When (21-31) twin in hcp Ru doped with Mg at the boundary (solute on the Ru site 2.2 Å away from the interface plane, boundary area of 0.93 nm² per solute atom) is calculated with r²SCAN (remark: this method missed its lab check), the segregation energy from a substitutional site in bulk Ru (negative if bound) is -0.71 eV.